crystal	symmetry	system	experiment	method	result
NiCu3	R-3m	biaxially strained by +0.5% in the (0001) plane	-	DFT (PBE)	volume per atom 11.6 A^3/atom
wurtzite cadmium telluride	-	-	CdTe (cubic, F-43m): Debye temperature = 162 K (300 K); CdTe (zincblende, F-43m): Poisson's ratio = 0.41, longitudinal speed of sound = 3.4 km/s (300 K), transverse speed of sound = 1.7 km/s (300 K)	PBE+D3(BJ)	c33 69.25 GPa; c44 10.46 GPa; Poisson's ratio (Hill) 0.359; longitudinal wave velocity of the polycrystalline aggregate 3.135 km s⁻¹; polycrystalline transverse sound velocity 1.469 km s⁻¹; Debye temperature from elastic constants 151.5 K
Ba3ZrTi2O9	Amm2	-	-	PBEsol+U	calculated E_gap 2.36 eV
Co2Cu	P-3m1	+3% biaxial strain in the (0001) plane	-	DFT (PBEsol)	volume per atom 11.2 A^3/atom